Ga3AlP4 in P-43m, Y on Ga's site, an ordered alloy by DD-RSH-CAM => d_NN(Y–P) at q = 0 2.63 Å, off-center distance of the Y dopant, charge state 0 0.04 Å